## freestanding (-111)-oriented monoclinic ZrO<sub>2</sub> (P21/c) thin film with a thickness of 5 cation layers, equilibrium in-plane lattice, per-area values based on the as-cut area, adsorbate-free
r2SCAN+rVV10 results
remark: not checked against measurements
cation layer 1 effective coordination number (layers numbered from the surface, mean of top and bottom): 5.8
cation layer 2 effective coordination number (layers numbered from the surface, mean of top and bottom): 6.8
cation layer 3 effective coordination number (layers numbered from the surface, mean of top and bottom): 6.8